We ran DFT (PBEsol) on Ca2MnBiO6 in C2/m (remark: not the ground state) and found that its E_f is -2.07 eV/atom.
We ran PET-OMat-S (machine-learned potential) on Sn4Pd2La3 in C2/m, #12 and found that its E_f is -0.84 eV/atom.
When a 2D form of TaZrHfS6 in P312, #149 (1 ML) is calculated with rVV10, the E_f is -1.39 eV/atom.
When Cu2RhIr3Sc6 in Cm, #8 is calculated with SevenNet-0 (machine-learned potential), the E_f is -0.83 eV/atom.